amorphous HfO2 with 6.7 OH/nm², reaction O-H* + Hf(MeCp)2Me2 → O-Hf(MeCp)2Me* + CH4 (Hf(MeCp)2Me2 = dimethylbis(methylcyclopentadienyl)hafnium) at a full inhibitor layer of acetylacetone (enol) (bound by Hacac + OH* → C5H7O2* + H2O; 3.3 per nm²), less one molecule per cell,, supercell area 1.19 nm², p_gas = 10 Pa / transition-state theory on optB88-vdW//r2SCAN+rVV10 (remark: not checked against measurements; a surface atom is drawn up, over an unknown barrier; an unconfirmed saddle; one patch of a glass that a learned potential made; with estimated vibrations) / Arrhenius activation energy for reaction from the adsorbed state (250 °C) 1.60 eV / log10(k/s⁻¹) from the adsorbed state at 250 °C -4.1 / log10 k_r (reverse reaction, k_r in s⁻¹) at 250 °C -11.0 / lg of the reactive collision probability at the surface at 250 °C -14.4
bare TiN(100) surface, reaction MoO2Cl2 → MoO2Cl2* (between the inhibitors) at a full inhibitor layer of isopropanol (bound by iPrOH → C3H7O* + ½ H2; 5.0 per nm²), less one molecule per cell,, slab cell with a surface area of 1.78 nm² / optB88-vdW//r2SCAN+rVV10 (remark: not checked against measurements; a lower path may exist; the top may be a constrained point on the way into the layer) / apparent activation energy relative to the separated reactants -0.99 eV / activation barrier from the adsorbed state 0.60 eV